Bi2Sb2S3Te3 [P2/m] was studied in rVV10, where its minimum optical phonon frequency ω_min at the Γ point (imaginary modes negative) equals 19.83 cm⁻¹.
Within SevenNet-0+D3(BJ) (machine-learned potential), WMo4S5Se5 [Cm] is found to have a minimum optical phonon frequency ω_min at the Γ point (imaginary modes negative) of 44.96 cm⁻¹.
W2Pt4Ni3 [C2/m] was studied in PET-OMat-S (machine-learned potential), where its minimum optical phonon frequency ω_min at the Γ point (imaginary modes negative) equals 74.86 cm⁻¹.
Ag2GeSSe2 [Cmc2_1] was studied in PET-OMat-S (machine-learned potential), where its minimum optical phonon frequency ω_min at the Γ point (imaginary modes negative) equals 21.21 cm⁻¹.
Y3GeTe2 [P-3m1] was studied in DFT-PBEsol, where its minimum optical phonon frequency ω_min at the Γ point (imaginary modes negative) equals 79.90 cm⁻¹.
MgGeF4 [P1] was studied in rVV10, where its minimum optical phonon frequency ω_min at the Γ point (imaginary modes negative) equals 58.38 cm⁻¹.
Within DFT-PBEsol, MnPtCuAl [F-43m] is found to have a minimum optical phonon frequency ω_min at the Γ point (imaginary modes negative) of 113.0 cm⁻¹.
BaMgGa3 [I-4m2] was studied in DFT-PBEsol, where its minimum optical phonon frequency ω_min at the Γ point (imaginary modes negative) equals 79.55 cm⁻¹.
Within SevenNet-0 (machine-learned potential), Hf5Mn4Fe [P4/mmm] is found to have a minimum optical phonon frequency ω_min at the Γ point (imaginary modes negative) of 16.49 cm⁻¹.
Cd3Zn2Se2Te3 [Imm2] was studied in PET-OMat-S (machine-learned potential), where its minimum optical phonon frequency ω_min at the Γ point (imaginary modes negative) equals 30.40 cm⁻¹.
TaRh [P4/nmm] was studied in SevenNet-0 (machine-learned potential), where its minimum optical phonon frequency ω_min at the Γ point (imaginary modes negative) equals 92.71 cm⁻¹.
Within DFT-PBEsol, Tl2Pd3Se4 [Fmmm] is found to have a minimum optical phonon frequency ω_min at the Γ point (imaginary modes negative) of 11.65 cm⁻¹.
Within EAM (force field), Mg5Au3 [I4/mcm] is found to have a minimum optical phonon frequency ω_min at the Γ point (imaginary modes negative) of -30.05 cm⁻¹.
K2PdS2 [Cmc2_1] was studied in DFT-PBEsol, where its minimum optical phonon frequency ω_min at the Γ point (imaginary modes negative) equals 24.34 cm⁻¹.
TaNb2As [I-4] was studied in DFT-PBEsol, where its minimum optical phonon frequency ω_min at the Γ point (imaginary modes negative) equals 69.82 cm⁻¹.
ordered HfS1.4Se0.6 [Cm] was studied in rVV10, where its minimum optical phonon frequency ω_min at the Γ point (imaginary modes negative) equals 43.95 cm⁻¹.